Computed values

compound  case  functional  remark  result
In-Zn-O in the amorphous phase (In:Zn at. ratio 1:3)  O atom (bonded to 4 Zn; 3.89 Å from the defect) at an O vacancy holding two H (charge +2; as one H on metal and a hydroxyl; the missing O was bonded to 1 In and 3 Zn; nearest metals In at 1.9 Å, Zn at 2.2 Å, Zn at 2.2 Å, Zn at 2.3 Å and In at 3.3 Å)  r2SCAN meta-GGA  not checked against measurements; a learned potential made the glass; without the cell's charged background, about 0.2 eV higher per unit of positive charge; with the core hole its sign may differ  initial-state O 1s binding-energy shift (relative to its element's mean in the defect-free film) -0.70 eV; initial-state O 1s binding-energy shift (relative to the same atom without the defect) -0.11 eV
amorphous mixed oxide of indium, gallium and zinc in the atomic proportions 10:1:1  In atom (neighbours O at 2.06, 2.16, 2.19 and 2.25 Å; H at 1.76 Å; nearest metal Zn at 3.12 Å; 1.76 Å from the defect) at interstitial H (charge -1; as H on metal; nearest metals In at 1.8 Å, In at 2.8 Å, Zn at 2.9 Å, Ga at 3.2 Å and In at 3.2 Å)  HSE06 ΔSCF on r2SCAN geometries  not checked against measurements; a learned potential made the glass; usually not the lowest form at this charge; includes a lasting rearrangement of the glass; without the cell's charged background, about 0.2 eV higher per unit of positive charge  core-level In 3d binding-energy shift (relative to its element's mean in the defect-free film) 0.03 eV
amorphous SiO₂ surface with OH at an areal density of 4.1 nm⁻²  surface Si atom (bonded to 3 O, and to N of the adsorbate; 1.7 Å below the adsorbate-free surface's top heavy atom) beside adsorbed atomic N, surface concentration Γ = 0.69 nm⁻²  PBEsol ΔSCF on r2SCAN+rVV10 geometries  its lab check passed, but had no case like this; one small patch, and a learned potential made the glass; the surface is metastable, as it has a lower form; a bond of the surface opens  core-level Si 2p3/2 binding energy (from the vacuum level of the adsorbate-free surface, calibrated to one measured line) 108.31 eV; core-level Si 2p3/2 binding-energy shift (relative to the substrate's own line) -0.28 eV
rearranged form of amorphous HfO2 with F, then modified (O replaced by 2 F: 0.8 per nm²)  recoil ejection of HfF from the surface, kick along the outward normal to the group HfF as a whole, which has 2 Hf-O and 5 Hf-F bonds to the surface and whose Hf lies 1.77 Å below the highest atom, 1.19 nm² cell at 0 K, one trajectory after a recoil of 16.41 eV, the departing fragment being the kicked atoms with any ligands that hung on them, less any that have broken away  r2SCAN molecular dynamics  may be off, as the trajectory didn't conserve energy well; a learned potential made the glass  greatest force pulling the departing fragment back 6.87 eV/Å; rise of the departing fragment at the greatest force 1.18 Å